r2SCAN meta-GGA run on Al20La4Nb10Pa [I4/m, No. 87] finished: net magnetic moment μ = 0.00 μ_B/atom
HSE06 hybrid DFT run on Ag2O6SiZn3 [P31m, No. 157] finished: net magnetic moment μ = 0.00 μ_B/atom
HSE06 hybrid DFT run on Hg2SbF6 [P-1] finished: calculated minimum direct band gap = 1.06 eV
TASK run on Al2BeO6Si [Pmna, No. 53] finished: calculated Eg = 8.19 eV
the study of adsorption in HSE06 (starting from r2SCAN's structures) run on ScTa4C4 [I4/m], (001) surface finished: oxygen adsorption energy calculated with the HSE06 hybrid functional = -1.82 eV
HSE06 hybrid DFT run on KGdCuWO6 [P21] finished: volume = 13.3 Å³ per atom
HSEsol run on BiCu7K40O16Se8 [Imm2, No. 44] finished: calculated band-gap energy (incl. SOC) = 1.51 eV, volumetric mass density = 2.68 g/cm³, E_hull (compound itself excluded from the hull) = 22 meV atom⁻¹
r2SCAN+U run on Ba2FeMo2NiO12Sr2 [Pmmm, No. 47] finished: volume = 12.8 Å³ per atom
r2SCAN meta-GGA run on BeFe2Ir4Mg [I4_1/amd, No. 141], neutral Fe vacancy finished: change in total cell magnetization due to one vacancy = -5.51 Bohr magnetons
r2SCAN meta-GGA run on Co5Ir [P-3m1, No. 164] finished: ΔHf = 0.06 eV per atom
r2SCAN meta-GGA run on Nb4V12Au8C11 [P3m1] finished: volumetric mass density = 10.34 g/cm³, E_coh = 5.97 eV per atom, DOS(EF) = 0.616 per eV per atom
HSE06+D3 run on gallium oxide bromide [Pca2_1, No. 29] finished: volume = 21.0 Å³ per atom
r2SCAN meta-GGA run on Ta3Sb [Pm-3n] finished: shear modulus of elasticity = 92 GPa, elastic modulus = 239 GPa
r2SCAN meta-GGA run on RbLaZnTe3 [C2/m] finished: net magnetic moment μ = 0.00 μ_B/atom
r2SCAN meta-GGA run on AlNiPd4Pt8 [P4/mbm, No. 127] (remark: the magnetic order is undecided) finished: largest local moment = 1.23 Bohr magnetons, μ_0M_s = 0.22 T, unsigned degree of spin polarisation at EF = 25 %
DD-r2SCANH with spin-orbit coupling run on GaLiO6Sn2 [Pnn2, No. 34] finished: calculated Eg = 5.22 eV
rev-vdW-DF2, with faces that a learned potential relaxed and DFT didn't run on Se4Sn2Zr [Pnma, No. 62] finished: 5 nm particle formation energy from slabs optimized with a machine learning potential rather than DFT = -0.728 eV per atom
r2SCAN+DMFT at 600 K run on Hf15N15O9Ti [R3, No. 146], double counting: following, kelvin: 600 finished: magnetic-ion contribution to the states at the poorer edge of the DMFT gap (0 if there is no gap or a wide band sets it) = 32 %
r2SCAN meta-GGA run on Ge2Li3S8Y7 [R3m, No. 160] finished: net magnetic moment μ = 0.00 μ_B/atom
DFT (PBEsol) run on AcS4Y2 [Cmcm, No. 63], (001) surface finished: E_surf = 0.73 J/m²
HSE06 hybrid DFT run on SiSe2 [P-3m1] finished: calculated minimum direct band gap = 1.78 eV, calculated band-gap energy (incl. SOC) = 0.96 eV; vs measured: SiSe2 (phase not stated): band gap = 2.4 eV
the study of adsorption in BEEF-vdW (on RPBE's structures) run on FeGe2NiTa2 [Pmn2_1, No. 31], (120) surface, slab: large finished: σ_BEEF-vdW(ΔE_ads(H)) = 0.06 eV
r2SCAN meta-GGA run on Cu3O2 [R-3m, No. 166] finished: ΔHf = -0.49 eV per atom
G0W0 from r2SCAN (with r2SCAN's spin-orbit coupling added) run on lead monoxide [Pnma, No. 62] finished: calculated direct QP gap (G₀W₀+SOC) = 2.84 eV, calculated minimum direct gap minus fundamental gap from G0W0 with spin-orbit coupling = 0.22 eV